According to DD-PBE0 on HSE06 geometries, interstitial Cu adjacent to a S-for-O substitution in monoclinic HfO2 (charge 0, spin 1/2, on the O site with 3 Hf at a mean 2.08 Å, about C1 symmetry, nucleus: S with 1 Cu at 2.20 Å and 3 Hf at 2.42 to 2.54 Å, part of the defect, 2.2 Å from the atom with the most spin) (remark: this charge is never the stable one) has a ³³S nuclear quadrupole coupling constant of -11.6 MHz and an atomic spin population (Voronoi partitioning) of 0.006 electrons.
According to r²SCAN on HSE06 geometries, an Al monovacancy adjacent to a S-for-N substitution in wurtzite AlN (charge -1, spin 1/2, about C1 symmetry, nucleus: S with 3 Al at 2.21 to 2.24 Å, part of the defect, 3.0 Å from the atom with the most spin) has a ³³S nuclear quadrupole coupling constant of 3.87 MHz and an atomic spin population (Voronoi partitioning) of 0.045 electrons.
At the PBEsol on HSE06 geometries level, substitutional S adjacent to substitutional B in diamond-cubic Ge [Fd-3m] (at the measured lattice, charge 0, spin 1/2, about Cs symmetry, nucleus: S with 1 B at 2.01 Å and 2 Ge at 2.46 Å, part of the defect, 2.96 Å from the atom with the most spin) shows a ³³S nuclear quadrupole coupling constant of 15.0 MHz and an atomic spin population (Voronoi partitioning) of 0.083 electrons.
According to r²SCAN on HSE06 geometries, an O interstitial adjacent to a S-for-O substitution in low quartz (SiO2) (charge +1, spin 1/2, about C1 symmetry, nucleus: S with 1 O at 1.57 Å and 1 Si at 2.17 Å, part of the defect and with the most spin) (remark: the sign means little, as η is near 1) has a ³³S nuclear quadrupole coupling constant of 37.2 MHz.